DFT results

Within DFT-r2SCAN, the point defect In_Mg in CaHf2MgP4 (space group P4/mmm) (1 in 8) (remark: doubtful) is found to have a substitution energy of 1.08 eV.
The point defect V_Ga^0 (site 7 of 8) in Ga8Se7Te (space group P3m1) (48-atom cell, from the pure elements) was studied in PBE+D3(BJ), where its ΔE_f equals 2.48 eV.
The point defect Ta_Hf (site 2 of 2) in GeHf2O8Si (space group C2) (1 in 4) was studied in DFT-PBE, where its unit-cell parameter a equals 6.833 Å, its unit-cell edge length b equals 10.50 Å, its c-axis length equals 4.831 Å, its ⟨d⟩ from the doped site to its 8 NNs equals 2.189 Å and its relative change in mean atomic volume equals -0.820 %.
The (100) surface of Ti2PtNiSi2 (space group Pmn21) (7.4 Å film) was studied in DFT (LDA), where its DOS within ~0.2 eV of E_F equals 0.837 states/eV per atom.